* P on Se's site in free-standing monolayer 1T-PtSe2: HSE (remark: such sites, shapes and spins missed their lab check) net spin polarization N_↑ − N_↓ in the +1 charge state 0.0 Bohr magnetons, nearest-neighbor distance of the P atom (to Pt) in the +1 charge state 2.26 angstrom, q_Bader(P), charge state +1 0.47 e, net spin polarization N_↑ − N_↓ in the 0 charge state 1 Bohr magnetons, nearest-neighbor distance of the P atom (to Pt) in the 0 charge state 2.32 angstrom, q_Bader(P), charge state 0 0.32 e
* interstitial H defect in the near-interface region of an amorphous HfO2/monolayer MoS2 stack, 5.9 Å from interface 2 in a-HfO2, bonded to 1 O for q = +1 and to 2 Hf for q = -1: HSE06+D3(BJ) (remark: one site in one model) M_tot (spin) for charge state -1 0.00 Bohr magnetons, closest-neighbor bond length of the H atom, to Hf, charge state -1 1.931 angstrom, atomic charge of H in the intrinsic atomic orbital basis, charge state -1 -0.27 e